Computed values

At the HSE06+D3(BJ) level, the (11-20) surface plane of AlGa3As4 (P3m1) (film 8.0 angstroms in thickness) shows an ionisation energy of 5.68 eV.
According to PBE, AlGaIn2N4 (P3m1) has a lattice parameter along the a axis of 3.372 angstrom, a lattice parameter c of 11.05 angstrom, a crystal density of 5.836 g/cm³, an average nearest-neighbor distance of 2.014 angstrom and a shortest interatomic distance of 1.882 angstrom.